DFT results

crystal, space group, method, mean phonon frequency (La) [cm-1], mean phonon frequency (Ni) [cm-1], mean phonon frequency (Co) [cm-1], mean phonon frequency (O) [cm-1]
rhombohedral La₂NiCoO₆, R3̄, r2SCAN+U, 128, 255, 336, 381